Simulation summary

Task: estimate the ωB97M-V//ωB97X-D3(BJ) result for the product complex of the gas-phase ligand exchange Co(Me-amd)2 + SiH2Cl2 → Co(Me-amd)Cl + SiH2ClN(C(CH3)(NCH3))(CH3) (quartet; Me-amd: N,N'-dimethylacetamidinate) (remark: not checked against measurements).
Answer: relative enthalpy at 298 K (vs. separated reactants) -103.7 kJ mol⁻¹

Task: estimate the r2SCAN+rVV10 result for tetragonal (P42/nmc) ZrO2 with Si on 3.12% of the cation sites and Ti on 3.12% of the cation sites (stress-free, one quasi-random Zr30SiTiO64 cell) (remark: not checked against measurements).
Answer: shortest lattice parameter of the pseudocubic cell 5.068 Å, intermediate axis length of the pseudocubic unit cell 5.071 Å and longest pseudocubic lattice parameter 5.209 Å

Q: What does harmonic transition-state theory on RPBE//rev-vdW-DF2 give for the reaction Rh(C2H4)2(acac)* → Rh(CH3C(O)CHC(CH2)O)(C2H4)2* + H* on Rh(111) precovered with 15.9 Si per nm² (1.57 nm² cell, acac: acetylacetonate) (remark: the reactant is unbound in this method, so this means little)?
A: The log10 of the forward rate constant in s⁻¹ at 200 °C is -7.9, the log10 of the forward rate constant in s⁻¹ at 300 °C is -4.4 and the log10 of the forward rate constant in s⁻¹ at 400 °C is -1.9.

Q: What does LAK on r2SCAN geometries give for an O atom (bonded to 1 In and 3 Zn; 2.69 Å from the defect) at an O vacancy holding two H (charge 0; as two H on metals; the missing O was bonded to 2 In and 2 Zn; nearest metals Zn at 2.1 Å, Zn at 2.1 Å, In at 2.2 Å, In at 2.8 Å and Zn at 3.2 Å) in amorphous indium-zinc oxide (1:5 In:Zn) (remark: such values missed their lab check; a learned potential made the glass; the sign means little, as η is near 1)?
A: The C_Q(¹⁷O) is 1.39 MHz.

Q: What does r2SCAN molecular dynamics give for the recoil ejection of NH3 from the surface of initially bare β-Si3N4(10-10), then modified (added HF: 6.8 per nm²) (kick along the outward normal to the group NH3 as a whole, which has no covalent bonds to the surface and whose N lies 0.69 Å below the highest atom, 1.32 nm² cell at 0 K) (remark: not checked against measurements; may be off, as the trajectory didn't conserve energy well; the threshold for a recoil of one of its atoms alone could be quite different)?
A: The threshold recoil energy E_th is 0.480 eV and the threshold recoil energy divided by the unrelaxed removal energy is 0.88.

Q: What does HSE06 give for C on O's site in hexagonal La2O3 (P-3m1) (net spin 0 μB at charge +4 and 1 μB at charge +3, in a metastable form at charge +3) (remark: it has rearranged away from the named sites; one charge is never the lowest (negative U); an unsure charge correction)?
A: The transition level ε(4+/3+) measured from the VBM is 3.45 eV and the transition level ε(4+/3+) measured down from the CBM is 1.79 eV.

Q: What does DD-r2SCAN give for a pair made of a phosphorus monovacancy and beryllium at the indium position in zinc blende InP (F-43m) (in its lowest form at each charge)?
A: The algebraically smallest eigenvalue of P_ij, the elastic dipole tensor, in the 0 charge state (positive if the crystal expands) is -19.7 eV, the second-largest principal component of the elastic dipole tensor for charge state 0 (positive if the defect expands the lattice) is -12.9 eV and the largest eigenvalue of the defect force-dipole tensor at charge 0 (positive when the defect expands the lattice) is -5.8 eV.

Task: estimate the rev-vdW-DF2 result for the band of the wag of CH2 bonded to C and N (mixed with the twist of CH2 bonded to C and N; 2 modes per cell) at the reacting site after the step O-SiMe3* + SiH2(NEt2)2 → O-SiH2(NEt2)* + SiMe3(NEt2) (earlier: SiMe3(NMe2) binds at O-H and loses NMe2 as HNMe2) on α-cristobalite SiO2(101) surface with 4.9 single silanol groups per nm² (1.6 nm² cell) (remark: such values missed their lab check in r2SCAN+rVV10; the product may have lower forms).
Answer: intensity-weighted band center in the harmonic approximation 1326 cm-1